Simulation summary

Task: estimate the DFT-r2SCAN result for CrNiIr in No. 11.
Answer: elastic constant (C44) 82.6 GPa, elastic constant (C55) 111 GPa, elastic constant (C66) 104 GPa, elastic constant (C15) 11.8 GPa, elastic constant (C25) -8.3 GPa and elastic constant (C35) 0.2 GPa

Task: estimate the DFT-r2SCAN result for NbPd4Au in C2/m.
Answer: permittivity at 633 nm (ε1) -0.35 and permittivity at 633 nm (ε2) 28

Task: estimate the r2SCAN+rVV10 result for C5H5CdIN6O in No. 14.
Answer: energy above hull 234 meV/atom, cohesive energy 4.58 eV/atom, density 2.52 g/cm³ and formation energy with spin-orbit coupling -0.122 eV/atom

Task: estimate the DFT-r2SCAN result for Sr2Sb2O2Se3 in No. 12.
Answer: electron density of states mass 0.68 m_e, effective density of conduction states at 300 K 1.4e+19 per cm³, distance to the next conduction band 0.62 eV, hole mass 0.37 m_e, hole density of states mass 0.53 m_e and effective density of valence states at 300 K 9.7e+18 per cm³

Q: What does GW (G0W0 from HSE06) give for AgZn2GaSe4 in No. 6?
A: The quasiparticle weight at valence top is 0.77 and the quasiparticle weight at conduction bottom is 0.80.

Task: estimate the DFT-r2SCAN result for Mg4Pt3Au in No. 166.
Answer: mean interband ε2 from 800 to 2500 nm 24

Q: What does DFT-r2SCAN give for Sr2Au4Ga3Ge in No. 115?
A: The electrons per atom (filled shells, Au 5d) is 9.6, the band centre from the Fermi level (filled shells, Au 5d) is -5.14 eV, the electrons per atom (filled shells, Ga 4s) is 1.5, the band centre from the Fermi level (filled shells, Ga 4s) is -6.36 eV, the electrons per atom (filled shells, Ga 4p) is 2.5 and the band centre from the Fermi level (filled shells, Ga 4p) is -3.07 eV.

Q: What does r2SCAN+U give for SrFe3(PO4)3 in No. 74?
A: The electron mass (along a) is 17 m_e and the electron mass (along c) is 31 m_e.

Task: estimate the DFT-r2SCAN result for Ta4Nb3Pt in No. 123.
Answer: shear modulus 80.7 GPa, Young's modulus 215 GPa, Poisson ratio 0.33, density 14.2 g/cm³, hydrostatic bulk modulus 210 GPa and universal anisotropy index 0.01

Task: estimate the DFT-r2SCAN result for RbSb(SO4)F2 in No. 33.
Answer: electrons per atom (filled shells, Rb 4p) 6.0, band centre from the valence band top (filled shells, Rb 4p) -8.17 eV, electrons per atom (filled shells, Sb 5s) 1.6, band centre from the valence band top (filled shells, Sb 5s) -5.12 eV, electrons per atom (filled shells, Sb 5p) 1.3 and band centre from the valence band top (filled shells, Sb 5p) -3.84 eV

Q: What does DFT-r2SCAN give for Ta5Nb4Al in C2/m?
A: The electrons per atom (filled shells, Ta 5d) is 4.0, the band centre from the Fermi level (filled shells, Ta 5d) is -1.78 eV, the electrons per atom (filled shells, Nb 4d) is 4.3, the band centre from the Fermi level (filled shells, Nb 4d) is -1.72 eV, the electrons per atom (filled shells, Al 3p) is 2.4 and the band centre from the Fermi level (filled shells, Al 3p) is -2.72 eV.

Task: estimate the DFT-HSE06 result for BaSnTeO6 in P-31c.
Answer: calculated least direct gap 4.66 eV, calculated band gap with spin-orbit coupling 4.63 eV and calculated least direct gap with spin-orbit coupling 4.64 eV

Task: estimate the DFT-r2SCAN result for Na3B20 in No. 65.
Answer: colour CIELAB (L*) 43, colour CIELAB (a*) -3, colour CIELAB (b*) -12 and colour CIELAB (C*) 12

Q: What does DFT-HSE06 give for Rb4Fe3F12 in No. 12?
A: The calculated least direct gap is 4.30 eV.

Task: estimate the DFT-r2SCAN result for Sc3P2Te in No. 194.
Answer: electrons per atom (filled shells, Sc 3d) 1.9, band centre from the Fermi level (filled shells, Sc 3d) -2.97 eV, electrons per atom (filled shells, P 3p) 4.1, band centre from the Fermi level (filled shells, P 3p) -3.27 eV, electrons per atom (filled shells, Te 5s) 1.7 and band centre from the Fermi level (filled shells, Te 5s) -12.17 eV

Q: What does DFT-r2SCAN give for Cu2AuAsS4 in No. 121?
A: The interband ε2 (3 eV) is 9.4 and the interband ε2 (5 eV) is 4.8.

Q: What does DFT-r2SCAN give for YbZnSn in No. 186?
A: The plasma frequency is 2.29 eV, the rms Fermi velocity is 4.06 ×10⁵ m/s, the resistivity times mean free path is 40.8 ×10⁻¹⁶ Ω m², the lowest plasma frequency is 1.56 eV, the highest plasma frequency is 2.58 eV and the resistivity times mean free path along best axis is 33.3 ×10⁻¹⁶ Ω m².

Task: estimate the DFT-r2SCAN result for La2Ir4AgGe3 in No. 115.
Answer: states at the Fermi level 0.48 per eV per atom

Q: What does r2SCAN+rVV10 give for Cs2AgCmI6 in No. 225?
A: The formation energy is -1.4 eV per atom.

Q: What does r2SCAN shifted to the HSE06 gap give for CuZnAuO4 in No. 74?
A: The refractive index at 589 nm (along a) is 3.25, the refractive index at 589 nm (along b) is 3.35 and the refractive index at 589 nm (along c) is 2.72.

Q: What does DFT-r2SCAN give for YRhB4 in No. 139?
A: The electrons per atom (filled shells, Y 4d) is 1.7, the band centre from the Fermi level (filled shells, Y 4d) is -3.79 eV, the electrons per atom (filled shells, Rh 4d) is 8.0, the band centre from the Fermi level (filled shells, Rh 4d) is -3.26 eV, the electrons per atom (filled shells, B 2p) is 2.5 and the band centre from the Fermi level (filled shells, B 2p) is -4.68 eV.

Task: estimate the DFT-r2SCAN result for Ti3Ni2Ir2 in C2/m.
Answer: plasma frequency 2.90 eV, rms Fermi velocity 2.60 ×10⁵ m/s, resistivity times mean free path 16.4 ×10⁻¹⁶ Ω m², lowest plasma frequency 2.78 eV, highest plasma frequency 3.02 eV and resistivity times mean free path along best axis 15.1 ×10⁻¹⁶ Ω m²

Task: estimate the DFT-r2SCAN result for GdCuW2O8 in No. 2.
Answer: quadrupole coupling size (Cu) 38.3 MHz and highest NQR line (Cu) 21.6 MHz

Q: What does r2SCAN+rVV10 shifted to the HSE06 gap give for YAsS4 in P-1?
A: The refractive index at long wavelengths is 2.38, the electronic permittivity is 5.64, the refractive index at 589 nm is 2.52, the birefringence at long wavelengths is 0.199, the birefringence at 589 nm is 0.231 and the onset of direct absorption at 1 per μm is 2.74 eV.

Task: estimate the r2SCAN+U result for Mg2FeWO6 in P1.
Answer: formation energy -2.4 eV per atom

Task: estimate the DFT-HSE06 result for LaSbF8 in P21/m.
Answer: calculated least direct gap 6.42 eV, calculated band gap with spin-orbit coupling 6.41 eV and calculated least direct gap with spin-orbit coupling 6.41 eV

Q: What does DFT-HSE06 give for Fr2MnBr6 in No. 225?
A: The calculated least direct gap is 1.33 eV and the calculated band gap with spin-orbit coupling is 1.23 eV.

Q: What does r2SCAN+U+rVV10 give for Rb2NiAuBr6 in I4/mmm?
A: The mean electron effective mass is 1.50 electron masses.

Q: What does DFT-r2SCAN give for KErP2S7 in No. 14?
A: The volume is 24 Å³ per atom.

Task: estimate the r2SCAN+rVV10 result for GaSnON in Pca21.
Answer: elastic constant (C44) 17.6 GPa, elastic constant (C55) 56.3 GPa and elastic constant (C66) 8.3 GPa

Task: estimate the DFT-r2SCAN result for CsYP2Se7 in No. 5.
Answer: r2SCAN gap without the coupling 1.58 eV

Q: What does DFT-r2SCAN give for BaIr4In2Ge4 in No. 121?
A: The electrons per atom (filled shells, In 5p) is 1.9, the band centre from the valence band top (filled shells, In 5p) is -3.83 eV, the electrons per atom (filled shells, Ge 4s) is 1.5, the band centre from the valence band top (filled shells, Ge 4s) is -8.92 eV, the electrons per atom (filled shells, Ge 4p) is 2.8 and the band centre from the valence band top (filled shells, Ge 4p) is -3.62 eV.